First-principles data

When substitutional carbon on the silicon site neighboring an oxygen interstitial in alpha-quartz silica (charge 0, C1 symmetry, local vibrational mode: the 3rd highest of 5, mainly a stretch of O-O, in a phonon gap) is calculated with HSE06 at r2SCAN's lattice (remark: its lab check passed, but had no case like this), the harmonic wavenumber is 1039 cm⁻¹.
We ran r²SCAN on substitutional nitrogen on the oxygen site neighboring substitutional nitrogen on the oxygen site in monoclinic zirconia (charge +3, at a 3-fold site of O, C1 symmetry, local vibrational mode: the only one, mainly a stretch of N-N) (remark: its lab check passed, but had no case like this) and found that its harmonic wavenumber is 1898 cm⁻¹ and its ω_harm (¹⁴N → ¹⁵N at both defect N sites) is 1834 cm⁻¹.